First-principles data

Q: What does DFT-PBEsol give for palladium nickel silicide (PdNiSi2) (space group Pmc21, no. 26) (+1% uniaxial strain along [001])?
A: The density of states within about 0.2 eV of the Fermi level is 0.281 states/eV per atom and the uniaxial stress, positive in tension is 2.007 GPa.

Task: estimate the PET-MAD-S 1.6 (machine-learned potential) result for SnSi5C4Ge2 (space group P3m1, no. 156) (+1.5% biaxial strain in the (10-10) plane).
Answer: volume 15 Å³/atom